formula, space group, system, theory, remark, result
orthorhombic Cu-Sn compound Cu3Sn, Pmmn, "(011) facet, D0a structure, axes b < c < a, 16.0 Å slab, relaxed in the 1×1 cell, cut between atomic planes 0.61 Å apart, with Cu outermost on both sides, for the Cu atom 1.26 Å below the outermost atom", DFT-r2SCAN, -, outward displacement from the bulk site -0.11 Å; lateral displacement from the bulk site 0.16 Å; Bader charge -0.12 e; shortest Cu-Cu distance 2.508 Å
"dimerized Si(100) (2×1) fully covered by NH2/H pairs, one per dimer, with the NH2 groups in line along one side of the row", -, "Cl atom (bonded to 3 F, and to N of the surface) of intact adsorbed ClF3, coverage 0.85 × 10¹⁴ cm⁻²", HSE06 ΔSCF on r2SCAN+rVV10 geometries, "at best metastable, as a reacted form is lower; less sure, as electrons probably drifted into a level that the hole pulls down", "core-level Cl 2p3/2 binding energy (from the vacuum level of the adsorbate-free surface, calibrated to one measured line) 207.41 eV"
stibnite (Sb2S3), -, Mo_i, r2SCAN+rVV10 with HSE06 band edges, a lower state may be missing; less sure for a partly filled d or f shell; an unsure finite-size correction, transition level above valence band (+6/+4) 0.54 eV; transition level below conduction band (+6/+4) 1.29 eV
PH3 on GaAs(100)-(2×2) terminated by As-S dimers, -, "undissociated, 0.78 molecules/nm²", HSE06-D3//r2SCAN+rVV10, not checked against measurements; a bond of the surface opens, adsorption energy (negative if bound) -0.59 eV
interstitial fluorine in amorphous gallium zinc oxide (Ga:Zn = 5:1), -, mean across sites, r2SCAN + transition-state theory, a learned potential made the glass; not checked against measurements; a lower hop is often missed; one hop doesn't show how mobile it is, "log10 of the lowest-barrier hop's rate per second (charge -1, F moves to another place, at 100 °C) 1.3; log10 of the lowest-barrier hop's rate per second (charge -1, F moves to another place, at 250 °C) 4.6; log10 of the lowest-barrier hop's rate per second (charge -1, F moves to another place, at 400 °C) 6.4"
Al4Sb3As, P-43m, "Ge on Sb's site, an ordered alloy, with the pure elements as reservoirs", rev-vdW-DF2 with HSE06 band edges, not checked against measurements, formation energy with Fermi level in mid gap 0.51 eV; most stable charge with Fermi level in mid gap -1 e
SiH2SiH2* → 2 SiH2* on the Si-terminated HfSi(210) surface (b < c < a), -, -, RPBE//rev-vdW-DF2, -, activation barrier from the adsorbed reactant 0.93 eV
single quintuple layer of AlInS3 in the α-In2Se3 type with S-Al-S-In-S atomic sheets from the bottom, -, "centred-middle-anion AbCaB stacking, both metals sixfold, clamped to the polar lattice, referenced to the polar form with its fourfold metal below", DFT (LDA), not checked against measurements, energy relative to the polar form 148.32 meV per 5-atom cell
dissociation of adsorbed HCHO into adsorbed HCO and H on Mo(110) with 1.7 preadsorbed ethylbenzene molecules per nm², -, "1.75 nm² cell, PhEt: ethylbenzene", harmonic transition-state theory on optB88-vdW//rev-vdW-DF2, the same calculation in rev-vdW-DF2 missed its lab check on clean surfaces' barriers; the search may have missed a lower arrangement of the layer; any barrier to entering the layer is left out, "log10 of the reaction probability per collision from the gas (300 °C, if the layer doesn't block it) 0.0"
clean Si0.75Ge0.25(001)-2×1, -, "gain peak (mostly the scissor of PH2 bonded to Si) in the infrared difference spectrum (after less before, reacting groups only, field normal to the surface, 20 cm-1 line width) of the step PH3(g) → PH2* + H* (at the two atoms of one dimer (bare Si and bare Si)), simulation cell of 2.4 nm²", r2SCAN+rVV10, not checked against measurements; the product may have lower forms, "infrared intensity gained (per cell, as that of one line of the same height) 2.5 km/mol"
amorphous In-Ga-Zn-O (In:Ga:Zn = 1:3:2), -, "Zn atom (bonded to 4 O; 3.79 Å from the defect) at interstitial H (charge -1; as H on metal; nearest metals Zn at 1.6 Å, Ga at 1.9 Å, Ga at 2.7 Å, Zn at 2.7 Å and Zn at 3.6 Å)", DFT-r2SCAN, "not checked against measurements; a learned potential made the glass; usually not the lowest form at this charge; without the cell's charged background, about 0.2 eV higher per unit of positive charge; with the core hole its sign may differ", initial-state Zn 1s binding-energy shift (relative to its element's mean in the defect-free film) -0.17 eV; initial-state Zn 1s binding-energy shift (relative to the same atom without the defect) -0.04 eV
amorphous GaZnO_x (Ga/Zn = 1/2), -, "O atom (of a hydroxyl; neighbours Zn at 1.97 Å (which has 4 O), Zn at 2.07 Å (4 O), Zn at 2.08 Å (4 O); H at 0.973 Å; 0.97 Å from the defect) at interstitial H (charge +1; as a hydroxyl; nearest metals Zn at 2.5 Å, Zn at 2.5 Å, Zn at 2.5 Å, Zn at 2.8 Å and Zn at 2.8 Å), 1 eV smearing, energy calibration from the experimental ZnO peak position", r2SCAN with a full core hole, such values missed their lab check; a learned potential made the glass, onset of the O K-edge absorption (where the cross-section reaches 0.25 Mb) 534.24 eV; centroid of the O K-edge absorption (over 528 to 548 eV) 539.33 eV; peak energy of the O K-edge absorption (1st of 3 peaks) 536.2 eV; peak energy of the O K-edge absorption (2nd of 3 peaks) 541.2 eV; peak energy of the O K-edge absorption (3rd of 3 peaks) 544.3 eV
tetragonal iridium oxide IrO2, P42/mnm, cobalt interstitial migration, DFT-r2SCAN, not checked against measurements, migration barrier (along [001]) 0.18 eV; migration barrier (in all three dimensions) 2.42 eV; solution energy at the highest saddle (against bulk Co) 2.23 eV
bare Al(111), -, "surface Al atom (bonded to 6 Al, and to F of the adsorbate; 0.4 Å above the adsorbate-free surface's top heavy atom) beside intact adsorbed WF6, coverage 0.91 per nm²", r2SCAN+rVV10, "partly dissociated, with a bond stretched by over 18%; at best metastable, as a reacted form is lower", shortest bond length Al-Al 2.82 Å; longest bond length Al-Al 2.89 Å; bond length Al-F (to the adsorbate) 1.78 Å
aqueous reaction of H3PO4 with NbO(OH)2-NHNbO(OH)2 (a model cluster for the oxidised surface of niobium nitride) that breaks the Nb–N bond, -, "microsolvated by 3 extra waters, 1 mol/L etchant, metal binds the entering ligand first", ωB97M-V/SMD//B3LYP-D4, "this method missed its lab check; the metal has fewer neighbors than in many solids, so may react far more easily than its film; the metal may hold too few waters; ωB97M-V's barriers on metals are below measured ones; forms with a further bridge, which can be much lower, were left out", gas-phase electronic part of the Gibbs energy barrier at 25 °C 32.7 kJ/mol; continuum solvation part of the Gibbs energy barrier at 25 °C -7.5 kJ/mol; zero-point part of the Gibbs energy barrier at 25 °C 2.3 kJ/mol; thermal enthalpy part of the Gibbs energy barrier at 25 °C 0.1 kJ/mol; entropic (-TΔS) part of the Gibbs energy barrier at 25 °C 1.3 kJ/mol
bilayer of α-In2Se3-type In2Te3 (fourfold side down) in AbBcA AcCbA stacking, -, "sites labeled bottom to top, uppercase for anions and lowercase for cations", HSE06-D3(BJ) on r2SCAN+rVV10 geometries, "not checked against measurements; a layer's own planes slip at some shifts, so it may keep its form only by symmetry; sensitive to the layer spacing, which this method didn't relax", energy relative to AbBcA BaAcB stacking 195.73 meV per unit cell
dissociation of adsorbed N(CH3)2 into CH3NCH2* and H* on Al-terminated ZrAl3(110) (D0₂₃ structure), -, -, rev-vdW-DF2, not checked against measurements, reaction energy (each species adsorbed separately) 0.98 eV
reaction cyclo[CH2CH2CHCHCH]* → CpH* + H* on Al/Cu-terminated θ-CuAl2(101), -, -, rev-vdW-DF2, -, C-H distance in the transition state (breaking bond) 1.80 Å; magnitude of the transition state's imaginary frequency (rigid slab) 823 cm-1; net Bader charge on the adsorbate in the transition state -0.64 e; zero-point correction to the forward barrier -0.19 eV
GaN, P63mc, "recoiling N atom, wurtzite structure, bonded to 4 Ga, 192-atom cell at 0 K, kicked along [0.11 0.08 -0.19 -1], 10° from pointing at a bonded neighbour, on a line that passes 0.3 Å from the Ga atom 1.9 Å ahead", r2SCAN molecular dynamics, -, farthest excursion of the struck atom (after a recoil of 32.6 eV) 4.40 Å; farthest excursion of the struck atom (after a recoil of 35.7 eV) 4.59 Å
O vacancy with 2 N in place of 2 O beside it near the interface of amorphous SiO2 on amorphous InGaZnO4, -, "1.6 Å deep in a-SiO2, measured from interface 1", DFT-r2SCAN, one site in one model; a metastable level in HSE06; includes a wider rearrangement of the stack; the same calculation in HSE06 missed its lab check, transition level above valence band of amorphous InGaZnO4 (+3/+2) 1.23 eV; transition level above valence band of amorphous InGaZnO4 (+2/+1) 0.59 eV
"fluorinated rutile SnO2(110), with 9.3 F per nm²", -, "reaction Sn* + 4 F* + Hacnac(g) → Sn vacancy + SnF3(acnac)(g) + HF(g) (acnac = 4-iminopent-2-en-2-olate) at a top Sn atom (originally bonded to 5 O and 1 F), 1.29 nm² cell", r2SCAN+rVV10, this method missed its lab check on which materials etch; sensitive to the slab's thickness, overall reaction energy per atom removed 5.25 eV
α-cristobalite SiO2(101) with 4.9 single silanols per nm², -, "O atom (in C4FeO4; bonded to C; O-C 1.15 Å; one of 2 alike) of the adsorbed product of the step Fe(CO)5 → Fe(CO)4* + CO, coverage 0.61 per nm²", r2SCAN+rVV10, the product may have lower forms, height above the adsorbate-free surface's top heavy atom 4.1 Å
anatase TiO2, I41/amd, "N_O, M_tot = 1 μ_B at q = 0, M_tot = 0 μ_B at q = -1", DFT-r2SCAN, one charge is never the lowest (negative U), mass-weighted displacement ΔQ between the charge states (0/-1) 1.61 amu^½ Å; largest displacement of an atom between the charge states (0/-1) 0.11 Å
amorphous In-Ga-Zn-O (In:Ga:Zn = 3:2:1), -, "O atom (bonded to 1 Ga and 2 Zn; 3.32 Å from the defect) at an O vacancy (charge 0; the missing O was bonded to 2 In, 1 Ga and 1 Zn; nearest metals Ga at 1.5 Å, In at 2.1 Å, In at 2.6 Å, Zn at 2.9 Å and Zn at 3.0 Å)", DFT-r2SCAN, not checked against measurements; a learned potential made the glass; with the core hole its sign may differ, initial-state O 1s binding-energy shift (relative to its element's mean in the defect-free film) -0.55 eV; initial-state O 1s binding-energy shift (relative to the same atom without the defect) -0.13 eV